Task: estimate the r2SCAN result for an In atom (neighbours O at 2.03, 2.09, 2.17, 2.18 and 2.21 Å; nearest metal In at 3.12 Å; 2.29 Å from the defect) at an O vacancy (charge +1; the missing O was bonded to 3 In; nearest metals In at 2.1 Å, In at 2.3 Å, In at 2.4 Å, Ga at 3.6 Å and Zn at 3.7 Å) in amorphous InGaZnO₄ with a low mass density of 5.53 g cm⁻³ (remark: not checked against measurements; a learned potential made the glass; this method's Ga and In couplings were 30 to 70% too small in two measured radicals; the isotropic part lacks core polarization; this form is never the stable one in HSE06).
Answer: a_iso(¹¹⁵In) 142 MHz, principal hyperfine parameter Aii of ¹¹⁵In (smallest in magnitude) 139 MHz, second-strongest principal hyperfine coupling to the indium-115 nucleus 140 MHz and largest-magnitude principal value of the ¹¹⁵In hyperfine tensor 148 MHz

Task: estimate the HSE06 result for As on Si's site next to Pt on Si's site in diamond cubic Si (Fd-3m) (charge -1, spin 1, about C3v symmetry, nucleus: Si with 1 Pt at 2.31 Å and 3 Si at 2.33 to 2.36 Å, 2.31 Å from the atom with the most spin, mean of 3 alike) (remark: the ground state is unsure; sensitive to the k-mesh; rough, as it's sensitive to the k-mesh; the isotropic part lacks core polarization).
Answer: ²⁹Si A-tensor principal component of least magnitude -53.1 MHz, median-magnitude eigenvalue of A(²⁹Si) -53.9 MHz and silicon-29 hyperfine interaction along the principal axis of strongest coupling -82.8 MHz

Q: What does rev-vdW-DF2 give for AlH₂/Cu(111) (remark: some starts fell apart, so it may be short-lived)?
A: The minimum bond length from adsorbed-species aluminum to surface copper is 2.42 Å, the minimum bond length from adsorbed-species hydrogen to surface copper is 1.62 Å and the longest Al–H bond in the adsorbed species is 1.80 Å.

Q: What does B2GP-PLYP-D3(BJ)//ωB97X-D3(BJ) give for the gas-phase dissociation GaMe2Cl → GaMeCl + CH3 (remark: not checked against measurements)?
A: The BDE(0 K) is 3.15 eV.

Q: What does PBEsol on HSE06 geometries give for v_Ge in zinc-blende Si₀.₅Ge₀.₅ (F-43m) (an ordered alloy, charge -1, spin 1/2, about Cs symmetry, nucleus: Si with 4 Ge at 2.40 to 2.43 Å, 4.14 Å from the atom with the most spin) (remark: a lower, rearranged state exists; the state is in doubt; the ground state is unsure; the isotropic part lacks core polarization)?
A: The Fermi-contact hyperfine coupling a for silicon-29 is -21.1 MHz and the axial component b of the ²⁹Si hyperfine tensor (A∥ = a + 2b) is -4.08 MHz.

Q: What does B2GP-PLYP-D3(BJ)//ωB97X-D3(BJ) give for ion-pair production in the gas phase (e + MgFCl → MgF⁺ + Cl⁻ + e) (remark: not checked against measurements)?
A: The thermodynamic threshold energy at 0 K is 9.04 eV.

Q: What does PW6B95-D3(BJ)//ωB97X-D3(BJ) give for the homogeneous gas reaction PtCl₂(CO)₂ + SiF₂ → Pt(SiClF₂)Cl(CO)₂ (bond insertion) (remark: the same calculation in ωB97M-V missed its lab check on activation energies; a lower saddle may exist)?
A: The activation enthalpy at 298 K relative to the separated reactants on the singlet surface is -12.3 kJ mol⁻¹.

Task: estimate the ωB97M-V/SMD//B3LYP-D4 result for the aqueous-phase scission of the Si-O linkage by H₃PO₄ in the Si(CH₃)(OH)₂-OSi(OH)₃ cluster representing a low-κ SiCOH dielectric (with 3 extra explicit water molecules and 1 M etchant, via an associative route) (remark: this method missed its lab check; the change with temperature is unreliable).
Answer: activation free energy at 80 °C (largest rise from the reactants or any earlier minimum) 97.8 kJ mol⁻¹, log10 of the pseudo-first-order Eyring rate constant per bond in s⁻¹ at 80 °C and 1 mol/L etchant -1.6, activation free energy at 160 °C (largest rise from the reactants or any earlier minimum) 116.4 kJ mol⁻¹ and log10 of the pseudo-first-order Eyring rate constant per bond in s⁻¹ at 160 °C and 1 mol/L etchant -1.1